Calculated properties

With transition-state theory on r2SCAN+rVV10, we obtain for the reaction O-H* + Ru(chd)(CO)3 → O-Ru(CO)3(chd·H)* (Ru(chd)(CO)3 = tricarbonyl(1,3-cyclohexadiene)ruthenium) at a full inhibitor layer of (dimethylamino)trimethylsilane (bound by SiMe3(NMe2) + H* → SiC3H9* + C2H7N; 0.7 per nm²) on methylated amorphous SiO2 with 2.8 Si-CH3/nm² and 1.4 OH/nm² (model of SiOCH) (cell footprint 1.45 nm², gas pressure set to 10 Pa) (remark: not checked against measurements; from a constrained structure, not a true saddle; one patch of a glass that a learned potential made; the final products' energy is unknown; the slab may have a lower form; with estimated vibrations) a log10(net TOF / s⁻¹) at 150 °C, without competing reactions of -43.3, a log10(net TOF / s⁻¹) at 250 °C, without competing reactions of -35.5 and a log10(net TOF / s⁻¹) at 350 °C, without competing reactions of -30.2.